With WC, we obtain for α-W2C (P-3m1) (remark: doubtful: it includes the strain energy of another functional's geometry) an energy relative to the Pbcn phase of 73.61 meV atom⁻¹.
With DFT-PBEsol, we obtain for rutile O2Ti (#136) an energy relative to the Pbcn phase of 6.87 meV atom⁻¹.
With DFT-PBE, we obtain for high-temperature clinoenstatite (MgO3Si) an energy relative to the Pbcn phase of 0.710 meV atom⁻¹.
Calculations on In2O3 (Pnma) with r2SCAN+D3(BJ) (remark: doubtful: it includes the strain energy of another functional's geometry) yield an energy relative to the Pbcn phase of 190.5 meV atom⁻¹.
Calculations on alpha-PbO2-type H2Mg (relaxed from Pca21) with WC (remark: doubtful: it includes the strain energy of another functional's geometry) yield an energy relative to the Pbcn phase of -0.010 meV atom⁻¹.
Calculations on rutile GeO2 with revPBE+D3 yield an energy relative to the Pbcn phase of -17.44 meV atom⁻¹.